Computed values

With DD-PBE0, we obtain for N_O in a-InGaZnO4 (cooling rate 3 K/ps) (nearest neighbors of the original O atom: Ga (1.85 Å), Zn (1.96 Å), In (2.16 Å), In (2.38 Å)) (remark: a learned potential made the glass; not checked against measurements, and a related check on crystals missed; a single hole may be bound too weakly; one site in one model) a U_eff of -0.94 eV.